- LaYSc2O6 (P-3m1): MACE-MPA-0+D3(BJ) (machine-learned potential) bulk modulus K 146 GPa
- Si2CSn (Pmm2, orthorhombic), 3 GPa: DFT (PBE) a-axis lattice constant 3.213 Å, length of lattice vector b 3.924 Å, cell parameter along the c axis 5.458 Å, theoretical density 4.509 g/cc, mean NN distance 2.096 Å, min. C–1NN distance 1.901 Å
- In2SbI (P-6m2, hexagonal): DFT-LDA calculated energy band gap 0.0 eV
- Al2GaAs3 (P3m1, trigonal): r2SCAN meta-GGA (remark: doubtful: it includes the strain energy of another functional's geometry) heat of formation -0.6 eV atom⁻¹